| formula | system | theory | remark | Hf 4f7/2 binding energy (referenced to the vacuum level of the adsorbate-free surface, calibrated to one measured line) [eV] |
|---|---|---|---|---|
| bare monoclinic HfO2(001) | surface Hf atom (bonded to 6 O, and to O of the adsorbate; 1.1 Å below the adsorbate-free surface's top heavy atom) beside intact adsorbed Si(OEt)4, coverage 0.95 per nm² | HSE06 ΔSCF on r2SCAN+rVV10 geometries | its lab check passed, but had no case like this; the surface is metastable, as it has a lower form; partly dissociated, with a bond stretched by over 18%; its calibration, in a metal, may not carry over; at best metastable, as a reacted form is lower; less sure for a transition metal in a compound | 22.46 |